Simulation summary

RPBE//rev-vdW-DF2 predicts that the reaction Si2Cl6* → SiCl2SiCl3* + Cl* on Si-terminated NiSi2(111) precovered with 15.6 Ni per nm² (1.15 nm² cell) (remark: the saddle is mainly another motion than the bond's breaking; the reactant is unbound in this method, so this means little) has an ETS − EIS, with the adsorbed reactant as initial state of 0.39 eV.
r2SCAN gives the N-P pair (N_O–P_Si) in tetragonal O4 Si1 Zr1 in I41/amd, no. 141 (charge 0, Cs symmetry, atom: the defect's N, with 1 P, 2 Zr and 2 O as neighbours) a highest local vibrational mode (LVM) frequency with only this atom allowed to move of 1047 cm-1, an Einstein-oscillator wavenumber ν̃_E for one atom vibrating along its second-stiffest axis in an otherwise rigid lattice of 556 cm-1 and an Einstein wavenumber along the softest principal axis (all other atoms fixed) of 373 cm-1.
LAK on r2SCAN geometries predicts that a Zn atom (bonded to 4 O and 1 H; to 5 O without the defect; 2.17 Å from the defect) at an O vacancy holding one H (charge -1; as H on metal; the missing O was bonded to 1 In and 2 Zn; nearest metals Zn at 1.2 Å, In at 1.8 Å, Zn at 2.0 Å, Zn at 3.2 Å and Zn at 3.3 Å) in amorphous In-Ga-Zn oxide (In:Ga:Zn = 2:1:3) (remark: such values missed their lab check; a learned potential made the glass; it may ionize in a larger cell; metals trap two of the electrons, and in HSE06 such forms are almost never as stable as charge +1) has a ⁶⁷Zn quadrupole coupling constant (C_Q) of 11.2 MHz.
HSE06 gives interstitial carbon near the interface between amorphous Al2O3 and the underlying amorphous InGaZn4O7 (3.5 Å into the amorphous InGaZn4O7 from interface 2, bonded to 3 O at charge +4, bonded to 1 In + 2 O at charge +2, Fermi level at the VBM of amorphous InGaZn4O7, against graphite) (remark: one site in one model; includes a wider rearrangement of the stack; not checked against measurements) a defect formation energy E_f for q = +3 of -3.41 eV and a defect formation energy E_f for q = +2 of -2.74 eV.
HSE06 predicts that C on O's site next to Ta on Hf's site in monoclinic HfO2 in P21/c (charge -2, spin 1/2, on the O site with 4 Hf at a mean 2.20 Å, about C1 symmetry, nucleus: C with 1 Ta at 2.03 Å and 3 Hf at 2.14 to 2.19 Å, part of the defect, 2.03 Å from the atom with the most spin) has a smallest-magnitude principal component of the carbon-13 HFC tensor of -7.92 MHz, an intermediate-magnitude principal value of the ¹³C hyperfine tensor of -14.8 MHz, a largest-magnitude principal component of the carbon-13 HFC tensor of -17.8 MHz and a core-polarization contribution to the ¹³C isotropic hyperfine coupling constant of 1.49 MHz.
r2SCAN gives cubic Hf1 N1 in Fm-3m, no. 225 (tensile axis ∥ [111], all other σij = 0) an E_strain at tensile strain ε = 1% of 1.2 meV atom⁻¹, an E_strain at tensile strain ε = 2.5% of 7.6 meV atom⁻¹, an E_strain at tensile strain ε = 5% of 29.4 meV atom⁻¹, an E_strain at tensile strain ε = 7.5% of 64.6 meV atom⁻¹, an E_strain at tensile strain ε = 10% of 112.9 meV atom⁻¹ and an E_strain at tensile strain ε = 12.5% of 174.1 meV atom⁻¹.
PBEsol gives layered hexagonal (held flat) AlN with As on 2.08% of the anion sites (stress-free, Al48N47As cell) (remark: not checked against measurements) an a of 3.318 Å and a unit-cell parameter c of 4.195 Å.
DD-PBE0 on HSE06 geometries gives B on Si's site next to Ge on Si's site in beta-Si3N4 in P63/m (charge 0, spin 1/2, about Cs symmetry, nucleus: N with 1 B at 1.58 Å and 2 Si at 1.73 Å, 2.59 Å from the atom with the most spin, mean of 2 alike) a ¹⁴N Fermi contact hyperfine constant of 3.25 MHz, a dipolar hyperfine coupling T of ¹⁴N (A∥ = A_iso + 2T) of 1.70 MHz, a ¹⁴N nuclear quadrupole coupling constant of -2.57 MHz and a Voronoi atomic spin population ρ of 0.027 electrons.